BaCaIrAgN (Imma) by rev-vdW-DF2 (remark: doubtful: it includes the strain energy of another functional's geometry) => mixing enthalpy with respect to P4/mmm Ba2IrAgN and P4/mmm Ca2IrAgN 61.14 meV atom⁻¹